{"compound": "Ge(001)-(2×1) with all other surface sites capped by Cl", "system": "reaction C2H4(g) → C2H4* (addition to dangling bonds; one C atom bonds to each site) at the two atoms of one dimer (bare Ge and bare Ge), 2.56 nm² supercell", "method": "r2SCAN+rVV10", "remark": "not checked against measurements", "pre-reaction adsorption energy, negative when bound [eV]": -1.11, "energy change on going from the separated reactants to the product [eV]": -1.75}
{"compound": "α-cristobalite SiO2(101) with 4.9 Q3 silanols (single Si-OH) per nm²", "system": "reaction O-ZnMe* + H → O-Zn(CH2)* + H2 (hydrogen abstraction by a radical; following O-H* + ZnMe2 → O-ZnMe* + CH4; the grafted Zn is bonded to one O of the surface), 1.63 nm² supercell", "method": "r2SCAN+rVV10", "remark": "not checked against measurements", "pre-reaction adsorption energy, negative when bound [eV]": -0.09, "overall reaction energy, from separated reactants to separated products [eV]": -0.16, "reaction energy to the adsorbed product state, referenced to the separated reactants, before desorption [eV]": -0.25, "energy required to desorb the gaseous product [eV]": 0.09}
{"compound": "H/Si(110)", "system": "reaction GeH3SiH3(g) + H* → GeH3* + SiH4(g) (exchange with a surface group; the molecule's Ge atom gives one of its own H atoms to the leaving group, and takes the surface's) at a surface Si atom, cell area 1.25 nm²", "method": "RPBE//r2SCAN+rVV10", "remark": "not checked against measurements", "reactant E_ad (negative for exothermic adsorption) [eV]": 0.12, "energy of the separated products relative to the separated reactants [eV]": 0.10, "ΔE_rxn from separated reactants to products still adsorbed on the surface [eV]": 0.18, "ΔE_des (gaseous product) [eV]": -0.08}
{"compound": "β-Si3N4(0001) with 6.0 NH2 and 6.0 NH per nm²", "system": "reaction N-H* + HfCl4 → N-HfCl3* + HCl (first ligand exchange), 1.50 nm² cell", "method": "ωB97M-V//r2SCAN+rVV10", "remark": "not checked against measurements", "pre-reaction adsorption energy, negative when bound [eV]": -1.43}
{"compound": "hydroxylated α-Al2O3(0001) with 15.3 bridging OH per nm²", "system": "reaction O-H* + InMe2(dmp) → O-InMe(dmp)* + CH4 (first ligand exchange; dmp = 3-dimethylaminopropyl), cell area 1.37 nm²", "method": "HSE06-D3(BJ)//r2SCAN+rVV10", "remark": "not checked against measurements; a bond of the adsorbed molecule has already changed", "reactant E_ad (negative for exothermic adsorption) [eV]": -1.24}